Calculated properties

r²SCAN with spin–orbit coupling gives valence-band holes in GaCuTeSe (R3m, rhombohedral) (remark: The undoped crystal's own electrons and holes change the coefficient by 10 μV/K or more up to 10²⁰ per cm³ at 300 K, up to 10²¹ at 600 K and up to 10²¹ at 900 K, and the second set's often at heavier doping and lower temperature too. Those values, of which some even have their sign reversed, hang on the overlap, and on giving electrons and holes the same relaxation time. r2SCAN can close a real gap. HSE06 gives these bands no gap) a Seebeck coefficient at 300 K (doping 1e+18 per cm³) of -40 μV/K, a Seebeck coefficient at 300 K (doping 1e+19 per cm³) of -40 μV/K, a Seebeck coefficient at 300 K (doping 1e+20 per cm³) of -36 μV/K and a Seebeck coefficient at 300 K (doping 1e+21 per cm³) of 24 μV/K.
r²SCAN with spin–orbit coupling gives valence-band holes in ordered GeSe₀.₇₅S₀.₂₅ (Pmn2₁, orthorhombic) (remark: The undoped crystal's own electrons and holes change the coefficient by 10 μV/K or more up to 10¹⁸ per cm³ at 900 K, and the second set's often at heavier doping and lower temperature too. Those values hang on the gap, and on giving electrons and holes the same relaxation time. r2SCAN usually makes a gap too narrow. HSE06 gives these bands a gap of 1.11 eV) a Seebeck coefficient at 600 K (doping 1e+18 per cm³) of 635 μV/K, a Seebeck coefficient at 600 K (doping 1e+19 per cm³) of 437 μV/K, a Seebeck coefficient at 600 K (doping 1e+20 per cm³) of 245 μV/K and a Seebeck coefficient at 600 K (doping 1e+21 per cm³) of 101 μV/K.
r2SCAN meta-GGA gives BaAs₂O₆ (P-31m, trigonal) a nearest neighbours (As–O) of 1.84 Å and a nearest neighbours (Ba–O) of 2.68 Å.
r2SCAN meta-GGA predicts that U₃CuO₁₀ (P-1, triclinic) has a mean on site force constant (Cu) of 168 N/m, a mean on site force constant (U) of 649 N/m and a mean on site force constant (O) of 179 N/m.
r²SCAN+rVV10 and r²SCAN gives ZrAg₂BaS₄ (I222, orthorhombic) a strongest infrared line of 350 cm-1, a strongest infrared line's intensity of 606 km/mol, a total infrared intensity of 2643 km/mol and a highest polar longitudinal frequency of 389 cm-1.
r²SCAN+rVV10 gives C₂H₃O₇PU (P2₁/c, monoclinic) a mean on site force constant (U) of 773 N/m, a mean on site force constant (H) of 217 N/m, a mean on site force constant (C) of 834 N/m, a mean on site force constant (P) of 925 N/m and a mean on site force constant (O) of 366 N/m.
HSE06 hybrid DFT gives Cr₂ScBiO₆ (R3, rhombohedral) an electronic permittivity of 5.43, a refractive index of 2.33, a birefringence of 0.035, a reflectance below the gap of 0.160 and an electronic polarisability of 16.0 Å³ per formula unit.
r²SCAN with spin–orbit coupling gives free carriers (electrons) in MoCu₂O₄ (Fd-3m, cubic) (remark: The undoped crystal's own electrons and holes change the coefficient by 10 μV/K or more up to 10¹⁹ per cm³ at 900 K, and the second set's often at heavier doping and lower temperature too. Those values hang on the gap, and on giving electrons and holes the same relaxation time. r2SCAN usually makes a gap too narrow. HSE06 gives these bands a gap of 1.94 eV) a Seebeck coefficient at 900 K (doping 1e+18 per cm³) of -393 μV/K, a Seebeck coefficient at 900 K (doping 1e+19 per cm³) of -563 μV/K, a Seebeck coefficient at 900 K (doping 1e+20 per cm³) of -465 μV/K and a Seebeck coefficient at 900 K (doping 1e+21 per cm³) of -269 μV/K.